Computed values

* InGaZnO4 in the amorphous phase, Ga atom (neighbours O at 1.85, 1.87, 1.89 and 1.95 Å; nearest metal Zn at 3.12 Å; 3.78 Å from the defect) at an O vacancy (charge +2; the missing O was bonded to 3 In and 1 Ga; nearest metals In at 2.2 Å, Ga at 2.2 Å, In at 2.4 Å, In at 2.9 Å and Zn at 3.5 Å): HSE06 ΔSCF on r2SCAN geometries (remark: not checked against measurements; a learned potential made the glass; without the cell's charged background, about 0.2 eV higher per unit of positive charge) ΔBE(Ga 2p) relative to the Ga mean in the defect-free film 0.91 eV
* Ga2O3 in the amorphous phase, Ga atom (with a share of the trapped electrons; neighbours O at 1.89, 1.94 and 1.95 Å; nearest metal Ga at 2.37 Å; 3.26 Å from the defect) at interstitial H (charge -1; as a hydroxyl; nearest metals Ga at 2.4 Å, Ga at 2.7 Å, Ga at 2.8 Å, Ga at 2.9 Å and Ga at 3.1 Å): r2SCAN ΔSCF (remark: not checked against measurements; a learned potential made the glass; metals trap two of the electrons, and in HSE06 such forms are almost never as stable as charge +1; without the cell's charged background, about 0.2 eV higher per unit of positive charge) ΔBE(Ga 2p) relative to the Ga mean in the defect-free film -0.58 eV